Calculated properties

At the HSE06 hybrid DFT level, chalcopyrite ZnGeSb2(110) surface (ZnGeSb2 termination above ZnGeSb2, from the bulk band edges) shows an ionization energy of 4.76 eV.

At the r2SCAN meta-GGA level, the (100) surface of Er2Mo2C3 in C2/m (ending in half a plane of C over Er) shows an outer atoms move out from slab middle (C) of -0.26 Å.

According to r2SCAN+rVV10 with HSE06 band edges, a v_{Cd} center in ordered CdSnSb0.5P1.5 in C2, no. 5 (remark: further charges may be stable) has a transition level above valence band (0/-2) of 0.58 eV and a transition level below conduction band (0/-2) of 0.23 eV.

According to r2SCAN meta-GGA, a (001) slab of yttrium palladium borocarbide (YPd2B2C) in I4/mmm, no. 139 (half a layer of Pd termination above B) has a surface energy of 1.91 J/m².

At the r2SCAN+U level, Sr2GaWO6(100) surface in P2_1/c, no. 14 (half a layer of Ga termination above O) shows an outer atoms move out from slab middle (Ga) of 0.04 Å.

According to r2SCAN+rVV10, B1 lanthanum arsenide(111) surface (half a layer of As termination above La) has a tensile surface stress averaged over directions of -0.7 N/m.

At the r2SCAN+rVV10 level, the (10-1) surface of BiAs3S6 in P21/m (ending in As over S, from the bulk band edges) shows an electron affinity of 4.24 eV.

According to r2SCAN meta-GGA, NpAsSe in P2_1/m, no. 11 has a formation energy of -1.51 eV per atom.

At the r2SCAN with HSE06 band edges level, a C_{N} center in Li6NBr3 in Ibca, no. 73 (site 8a at 0 0 0) shows an emission width at 300 K (hole capture at charge -1) of 0.51 eV.

At the r2SCAN with HSE06 band edges level, a Tl_{Pb} center in pre-perovskite lead titanium oxide in I4/m, no. 87 shows a zero phonon line (electron capture at charge 0) of 2.55 eV, a relaxation energy (electron capture at charge 0) of 1.14 eV, a mean phonon energy (electron capture at charge 0) of 47 meV, a lower bound on the Huang Rhys factor (electron capture at charge 0) of 24.2, a classical barrier to nonradiative capture (electron capture at charge 0) of 0.44 eV and an emission peak if radiative (electron capture at charge 0) of 1.41 eV.

At the r2SCAN meta-GGA level, the (11-20) surface of Al5C3N in P63mc (ending in Al5C3N over Al5C3N, from the bulk band edges) shows an electron affinity of 3.22 eV.

At the r2SCAN meta-GGA level, the (100) surface of MnCu3 in Pm-3m (ending in 2 Cu over MnCu) shows a work function of 4.43 eV.

According to HSE06 hybrid DFT, C on P's site in ZnP4 in P41212 (site 8b at 0.07 0.68 0.8) has a transition level above valence band (+1/0) of 0.36 eV, a transition level below conduction band (+1/0) of 1.19 eV, a transition level above valence band (0/-1) of 0.45 eV and a transition level below conduction band (0/-1) of 1.10 eV.

At the HSE06 hybrid DFT level, V on Ti's site in baddeleyite-type TiO2 in P21/c shows a transition level above valence band (+1/0) of 1.54 eV, a transition level below conduction band (+1/0) of 2.30 eV, a transition level above valence band (0/-1) of 2.36 eV and a transition level below conduction band (0/-1) of 1.48 eV.

At the r2SCAN with HSE06 band edges level, a v_{Ba} center in double perovskite Ba2DySbO6 (remark: further charges may be stable) shows a unpaired electrons (charge -1) of 1 and a unpaired electrons (charge -2) of 0.00.

According to r2SCAN meta-GGA, Cu2In2SiS6 in Cc, no. 9 has a volume of 20.8 Å³ per atom.